crystal	space group	case	theory	remark	result
LaMgSi	I41md	(110) surface, 4.6 Å film	DFT (LDA)	-	average nearest-neighbour interatomic distance 2.697 Å; height difference between the highest and lowest nuclei in the film 2.859 Å; minimum nearest-neighbour distance 2.565 Å
Ru	Fm-3m	(001) surface, 9.4 Å film	PBE+SOC	-	D(E) averaged from about 0.2 eV below to about 0.2 eV above EF 1.447 states/eV per atom
SnSiO4	Cmmm	(010) surface, 9.8 Å film	DFT (PBEsol)	-	ionization potential (IP) 7.00 eV
PdSi	P213	(001) surface, 4.9 Å film	DFT (PBE)	doubtful	D(E) averaged from about 0.2 eV below to about 0.2 eV above EF 0.247 states/eV per atom
Zn2Cd4S3Se3	P3m1	neutral selenium interstitial (Se(i)), 36 atoms per supercell, pure elements as reference	PBEsol+D3	doubtful: it includes the strain energy of another functional's geometry	defect formation enthalpy ΔHf 0.66 eV
ilmenite-type silver bismuthate	-	-	PBEsol+D3(BJ)	-	D(E) averaged from about 0.4 eV below to about 0.4 eV above EF 0.668 states/eV per atom
Al3ScYN5	Cm	-	revTPSS	-	calculated band-gap energy 1.41 eV
TiS	P-6m2	(11-20) surface, 9.7 Å film	DFT (r2SCAN)	doubtful: it includes the strain energy of another functional's geometry	surface energy per unit area 1.82 J/m2
InSc2Y3N6	-	(010)-oriented film, t_film ≈ 7 Å, surface ∥ parent {110}_tet, Ga replacing the outermost Y	hybrid DFT (HSE06)	doubtful: the step to a band edge, which was taken from another method's bands, may not hold here	calculated band-gap energy 0.00 eV
MgCr2O4	I41/amd	neutral O vacancy, 28-atom cell	DFT (PBEsol)	-	total magnetization of the cell 0.000 μB; maximum atom-resolved spin moment 2.318 μB
Pb3S2Se	P-3m1	(11-20) face, 6.3-Å-thick slab	MACE-MPA-0 (machine-learned potential)	-	surface energy per unit area 0.45 J/m2
Al2NiRu	P4/mmm	neutral ruthenium-site vacancy (V(Ru)), biaxially strained by -3% in the (001) plane, supercell of 32 atoms, pure-element chemical potentials	DFT (PBEsol)	-	defect formation enthalpy ΔHf 1.80 eV